DFT results

ilmenite-type O₃SiZn, antimony on the silicon site (Sb_Si), 1 in 8
functional: r²SCAN
substitution energy: 6.78 eV

InGaBSb3 [Imm2]
functional: PET-MAD-S 1.6 (machine-learned potential)
remark: without LO-TO splitting
highest zone-center phonon frequency: 497 cm⁻¹

Ti2Ga [I4/mmm], neutral Ti-on-Ga antisite, 27-atom cell, Ga-rich
functional: LDA
remark: doubtful: it includes the strain energy of another functional's geometry
formation energy: 1.62 eV

In2Te3 [R-3c], (0001) surface, 6.7 Å film
functional: r²SCAN
ionization potential: 5.42 eV

Ge₂MgPdSr [I-4m2, #119], silver on the palladium site (Ag_Pd), 1 in 5
functional: r²SCAN
lattice constant a: 4.332 Å
lattice constant c: 11.21 Å
mean distance from the doped site to its 4 nearest neighbours: 2.746 Å
change in volume per atom: 1.124 %

AuZr₃(110) [P4/mmm, #123], 11.3 Å film
functional: EAM (force field)
surface energy: 1.26 J/m²

CeIr₂Sn₂ [P4/nmm, #129]
functional: r²SCAN
calculated band gap: 0.00 eV

Hf₂N₄NbZr [R-3m, #166], lead on the zirconium site (Pb_Zr), 1 in 4
functional: rev-vdW-DF2
density of states within about 0.4 eV of the Fermi level: 0.335 states/eV per atom

Au₄Ca₃Ge₂(001) [C2/m, #12], 15.9 Å film
functional: r2SCAN+SOC
work function: 3.65 eV

La₂Ni₄P₃(100) [I-4m2, #119], 7.9 Å film
functional: PBEsol
density of states within about 0.2 eV of the Fermi level: 0.675 states/eV per atom

Ca2MgWO6 [P21/c], (010) surface, 11.1 Å film
functional: HSE06
calculated band gap: 3.78 eV

MgPd₈ [I4/mmm, #139]
functional: PBEsol
density of states within about 0.2 eV of the Fermi level: 1.213 states/eV per atom
shear modulus (Hill average): 62.83 GPa
Young's modulus (Hill average): 168.9 GPa
elastic constant C11: 285.1 GPa
elastic constant C12: 100.0 GPa
elastic constant C13: 156.6 GPa

InGa3PAs3 [P3m1], Se substituting for P, 1 in 4
functional: PBEsol
remark: doubtful
substitution energy: 0.09 eV

RuV₃Zr₂(10-10) [P6₃/mmc, #194], 9.0 Å film
functional: PET-OMAD-S (machine-learned potential)
surface energy: 2.19 J/m²

CSi₂(100) [I-4m2, #119], 4.9 Å film
functional: MS0
density of states within about 0.2 eV of the Fermi level: 0.292 states/eV per atom

SiP, sheet
functional: PBEsol
electron affinity: 4.54 eV

AlRu₃Sc₂(100) [Cmmm, #65], 10.8 Å film
functional: r2SCAN+SOC
remark: doubtful: it includes the strain energy of another functional's geometry
surface energy: 2.15 J/m²

Fe3Te8 [R-3], V substituting for Fe, 1 in 9
functional: HSE06
net spin moment of the cell: 13 μB
largest spin moment on one atom: 2.510 μB

AlAsIn₃Sb₃ [P3m1, #156]
functional: HISS
density of states within about 0.4 eV of the Fermi level: 0.027 states/eV per atom

HfO₂ [Pbcn, #60]
functional: LDA
remark: doubtful: it includes the strain energy of another functional's geometry
formation energy: -3.95 eV per atom
lab value: HfO2 (phase not stated): formation enthalpy = -1140 kJ/mol (298 K)

HfTi5N4 [P-1]
functional: TASK
density of states within about 0.4 eV of the Fermi level: 0.478 states/eV per atom

CrB-type ScSi, tantalum on the scandium site (Ta_Sc), 1 in 14
functional: HSE06
density of states within about 0.4 eV of the Fermi level: 0.382 states/eV per atom

GaHfS [P4/nmm, #129]
functional: N12
density of states within about 0.4 eV of the Fermi level: 0.367 states/eV per atom

CS₃Y₄(100) [I4/mmm, #139], 5.4 Å film
functional: r²SCAN
work function: 2.41 eV

SiW₂ [Fddd, #70]
functional: PBEsol
volume: 14.3 Å³ per atom

AgRh₄Sn₃Sr₂ [P-4m2, #115], neutral argon at an interstitial site (Arᵢ), 30-atom cell
functional: r²SCAN
density of states within about 0.4 eV of the Fermi level: 0.453 states/eV per atom

Ru3OsTe4Se4 [C2/m]
functional: PBEsol
calculated band gap: 0.00 eV

MnPRh(010) [Pnma, #62], 5.4 Å film
functional: HSE06
work function: 4.42 eV

Au₈GeIn₂(001) [Immm, #71], 11.8 Å film
functional: PBEsol
work function: 4.64 eV

PdSe₂Zr₆(10-10) [P-62m, #189], 6.4 Å film
functional: HISS
remark: doubtful: it includes the strain energy of another functional's geometry
surface energy: 1.45 J/m²

NiO₆PbSr₃ [R-3c, #167], sulfur on the oxygen site (S_O), 1 in 24
functional: PBEsol
net spin moment of the cell: 7.932 μB
largest spin moment on one atom: 1.497 μB

Ca4PBr5 [C2/m]
functional: r²SCAN
mean electron effective mass: 0.55 electron masses